Relaxed structures from a DFT study of Ga on Ge's site next to Si on Ge's site in Ge (Fd-3m); at the measured lattice

They can include metastable forms, forms that only their symmetry keeps from distorting, and reference structures, such as a clean host or a free molecule. Many lattices were held, and may come from another functional. Learned potentials proposed many of the starting structures, and made any amorphous part.

A supercell with the defect (1 Ga, 62 Ge and 1 Si atoms, charge -1), relaxed in r2SCAN:
64
Lattice="-11.3141 0.0001 0 -0.0001 11.3155 0 0 0 -11.3156" pbc="T T T"
Ge -10.637 0.684 -10.623
Ge -4.937 0.708 -10.613
Ge -7.776 3.538 -10.613
Ge -2.118 3.522 -10.616
Ge -10.606 6.373 -10.608
Ge -4.947 6.367 -10.617
Ge -7.785 9.195 -10.61
Ge -2.091 9.223 -10.639
Ge -6.361 2.121 -9.197
Ge -0.686 2.121 -9.196
Ge -9.193 4.951 -9.195
Ge -3.531 4.95 -9.202
Ge -6.36 7.784 -9.198
Ge -0.722 7.791 -9.205
Ge -9.196 10.628 -9.201
Ge -3.524 10.591 -9.204
Ge -7.779 0.703 -7.773
Ge -2.122 0.708 -7.788
Ge -10.611 3.538 -7.772
Ge -4.947 3.536 -7.782
Ge -7.779 6.367 -7.782
Ge -2.115 6.367 -7.782
Ge -10.606 9.194 -7.787
Ge -4.947 9.202 -7.782
Ge -9.202 2.116 -6.355
Ge -3.533 2.122 -6.365
Ge -0.711 4.95 -6.364
Ge -6.365 4.951 -6.365
Ge -9.193 7.781 -6.365
Ge -3.531 7.787 -6.364
Ge -6.36 10.606 -6.365
Ge -0.705 10.61 -6.368
Ge -10.611 6.358 -4.952
Ge -4.948 6.367 -4.951
Ge -7.776 9.198 -4.952
Ge -10.618 0.7 -4.928
Ge -4.953 0.705 -4.948
Ge -7.783 3.532 -4.947
Ge -2.116 3.531 -4.946
Ge -2.118 9.201 -4.937
Ge -6.371 2.116 -3.53
Ge -0.754 2.09 -3.504
Ge -9.202 4.941 -3.53
Ge -3.534 4.951 -3.536
Ge -6.361 7.783 -3.535
Ge -0.687 7.782 -3.535
Ge -9.201 10.581 -3.527
Ge -3.516 10.647 -3.521
Ge -7.795 0.701 -2.116
Si -2.134 0.697 -2.112
Ge -10.618 3.513 -2.114
Ge -4.953 3.534 -2.12
Ge -7.779 6.359 -2.118
Ge -2.122 6.373 -2.123
Ge -10.637 9.208 -2.098
Ge -4.937 9.198 -2.123
Ge -9.201 2.113 -0.679
Ge -3.516 2.107 -0.746
Ge -6.36 4.951 -0.704
Ge -0.705 4.953 -0.709
Ge -9.196 7.787 -0.726
Ge -3.525 7.79 -0.69
Ge -6.361 10.61 -0.708
Ga -0.731 10.648 -0.747

A supercell with the defect (1 Ga, 62 Ge and 1 Si atoms, charge -1), relaxed in HSE06:
64
Lattice="-11.3141 0.0001 0 -0.0001 11.3155 0 0 0 -11.3156" pbc="T T T"
Ge -10.634 0.687 -10.62
Ge -4.936 0.707 -10.613
Ge -7.776 3.538 -10.612
Ge -2.118 3.521 -10.615
Ge -10.606 6.372 -10.608
Ge -4.948 6.366 -10.616
Ge -7.786 9.195 -10.609
Ge -2.095 9.22 -10.635
Ge -6.36 2.121 -9.198
Ge -0.686 2.122 -9.196
Ge -3.531 4.95 -9.202
Ge -9.192 4.951 -9.195
Ge -6.36 7.783 -9.198
Ge -0.722 7.79 -9.204
Ge -9.195 10.628 -9.2
Ge -3.525 10.591 -9.203
Ge -7.779 0.703 -7.773
Ge -2.122 0.707 -7.787
Ge -10.611 3.538 -7.772
Ge -4.948 3.536 -7.781
Ge -7.779 6.366 -7.781
Ge -2.116 6.366 -7.781
Ge -10.606 9.193 -7.787
Ge -4.948 9.201 -7.781
Ge -9.202 2.116 -6.355
Ge -3.533 2.122 -6.366
Ge -6.364 4.951 -6.365
Ge -0.71 4.95 -6.364
Ge -9.192 7.781 -6.365
Ge -3.531 7.788 -6.364
Ge -6.36 10.606 -6.365
Ge -0.705 10.61 -6.368
Ge -10.611 6.357 -4.952
Ge -4.948 6.367 -4.95
Ge -7.776 9.198 -4.952
Ge -10.619 0.7 -4.927
Ge -4.953 0.705 -4.948
Ge -7.783 3.532 -4.946
Ge -2.118 3.532 -4.947
Ge -2.118 9.201 -4.936
Ge -6.371 2.117 -3.531
Ge -0.755 2.093 -3.507
Ge -9.202 4.941 -3.53
Ge -3.533 4.951 -3.536
Ge -6.36 7.784 -3.535
Ge -0.686 7.781 -3.536
Ge -9.2 10.582 -3.528
Ge -3.516 10.648 -3.521
Ge -7.795 0.701 -2.115
Si -2.136 0.701 -2.116
Ge -10.619 3.513 -2.114
Ge -4.953 3.534 -2.12
Ge -7.779 6.358 -2.118
Ge -2.122 6.372 -2.122
Ge -10.634 9.205 -2.101
Ge -4.936 9.198 -2.122
Ge -9.199 2.115 -0.68
Ge -3.516 2.107 -0.747
Ge -6.36 4.951 -0.705
Ge -0.705 4.953 -0.708
Ge -9.195 7.786 -0.726
Ge -3.526 7.789 -0.69
Ge -6.361 10.61 -0.708
Ga -0.731 10.65 -0.749

A supercell with the defect (1 Ga, 62 Ge and 1 Si atoms, charge -1), relaxed in PBEsol:
64
Lattice="-11.3141 0.0001 0 -0.0001 11.3155 0 0 0 -11.3156" pbc="T T T"
Ge -10.639 0.682 -10.623
Ge -4.936 0.709 -10.612
Ge -7.776 3.537 -10.613
Ge -2.117 3.522 -10.616
Ge -10.605 6.373 -10.608
Ge -4.946 6.368 -10.617
Ge -7.785 9.195 -10.61
Ge -2.088 9.225 -10.641
Ge -6.361 2.121 -9.197
Ge -0.686 2.122 -9.196
Ge -9.192 4.95 -9.195
Ge -3.53 4.95 -9.202
Ge -6.359 7.784 -9.198
Ge -0.721 7.791 -9.206
Ge -9.196 10.628 -9.202
Ge -3.523 10.591 -9.206
Ge -7.779 0.703 -7.773
Ge -2.122 0.708 -7.788
Ge -10.611 3.538 -7.772
Ge -4.948 3.536 -7.781
Ge -7.778 6.367 -7.781
Ge -2.115 6.368 -7.783
Ge -10.605 9.193 -7.787
Ge -4.946 9.202 -7.782
Ge -9.203 2.115 -6.354
Ge -3.533 2.122 -6.365
Ge -6.364 4.951 -6.365
Ge -0.711 4.951 -6.365
Ge -9.192 7.782 -6.365
Ge -3.53 7.788 -6.365
Ge -6.36 10.606 -6.365
Ge -0.705 10.61 -6.368
Ge -10.611 6.357 -4.952
Ge -4.948 6.367 -4.951
Ge -7.776 9.199 -4.952
Ge -10.619 0.699 -4.926
Ge -4.954 0.705 -4.949
Ge -7.783 3.532 -4.946
Ge -2.116 3.531 -4.946
Ge -2.118 9.201 -4.937
Ge -6.372 2.115 -3.529
Ge -0.756 2.09 -3.504
Ge -9.203 4.94 -3.529
Ge -3.533 4.951 -3.537
Ge -6.361 7.783 -3.535
Ge -0.686 7.782 -3.536
Ge -9.202 10.58 -3.526
Ge -3.517 10.648 -3.523
Ge -7.797 0.7 -2.115
Si -2.136 0.695 -2.11
Ge -10.62 3.511 -2.113
Ge -4.954 3.534 -2.12
Ge -7.779 6.358 -2.118
Ge -2.123 6.373 -2.123
Ge -10.639 9.208 -2.096
Ge -4.937 9.197 -2.123
Ge -9.201 2.113 -0.678
Ge -3.517 2.109 -0.746
Ge -6.36 4.952 -0.704
Ge -0.705 4.954 -0.709
Ge -9.195 7.787 -0.726
Ge -3.523 7.791 -0.69
Ge -6.36 10.61 -0.709
Ga -0.73 10.651 -0.749

A supercell with the defect (1 Ga, 62 Ge and 1 Si atoms, charge -1), relaxed in RPBE:
64
Lattice="-11.3141 0.0001 0 -0.0001 11.3155 0 0 0 -11.3156" pbc="T T T"
Ge -10.64 0.682 -10.623
Ge -4.935 0.709 -10.613
Ge -7.774 3.538 -10.613
Ge -2.117 3.521 -10.617
Ge -10.604 6.372 -10.608
Ge -4.946 6.368 -10.617
Ge -7.784 9.195 -10.609
Ge -2.086 9.226 -10.642
Ge -6.36 2.121 -9.197
Ge -0.685 2.122 -9.195
Ge -9.191 4.95 -9.195
Ge -3.53 4.949 -9.203
Ge -6.359 7.783 -9.197
Ge -0.721 7.792 -9.206
Ge -9.196 10.627 -9.202
Ge -3.522 10.59 -9.206
Ge -7.78 0.704 -7.773
Ge -2.122 0.708 -7.788
Ge -10.609 3.538 -7.771
Ge -4.947 3.536 -7.781
Ge -7.778 6.367 -7.781
Ge -2.115 6.368 -7.783
Ge -10.605 9.193 -7.787
Ge -4.946 9.202 -7.782
Ge -9.204 2.114 -6.352
Ge -3.533 2.122 -6.365
Ge -6.364 4.95 -6.364
Ge -0.711 4.951 -6.365
Ge -9.192 7.781 -6.364
Ge -3.53 7.789 -6.364
Ge -6.36 10.606 -6.366
Ge -0.704 10.61 -6.368
Ge -10.61 6.357 -4.953
Ge -4.947 6.367 -4.951
Ge -7.775 9.198 -4.952
Ge -10.62 0.699 -4.923
Ge -4.954 0.706 -4.949
Ge -7.782 3.532 -4.946
Ge -2.116 3.531 -4.946
Ge -2.117 9.202 -4.935
Ge -6.373 2.115 -3.529
Ge -0.761 2.086 -3.5
Ge -9.204 4.938 -3.528
Ge -3.533 4.951 -3.537
Ge -6.36 7.783 -3.535
Ge -0.686 7.781 -3.536
Ge -9.202 10.578 -3.526
Ge -3.516 10.651 -3.521
Ge -7.797 0.7 -2.114
Si -2.142 0.7 -2.114
Ge -10.62 3.509 -2.113
Ge -4.954 3.534 -2.121
Ge -7.78 6.358 -2.119
Ge -2.123 6.373 -2.123
Ge -10.64 9.208 -2.096
Ge -4.935 9.198 -2.123
Ga -0.736 10.659 -0.757
Ge -9.201 2.112 -0.676
Ge -3.515 2.107 -0.749
Ge -6.36 4.952 -0.705
Ge -0.704 4.954 -0.709
Ge -9.196 7.787 -0.726
Ge -3.523 7.791 -0.689
Ge -6.359 10.61 -0.708
